{"compound": "rhombohedral Ti2Hf3C3N2", "space_group": "R3m", "system": "neutral point defect V_C (site 3 of 3), 40 atoms/cell", "method": "BEEF-vdW", "electronic DOS in a window of about ±0.4 eV centered on the Fermi energy [states/eV per atom]": 0.292}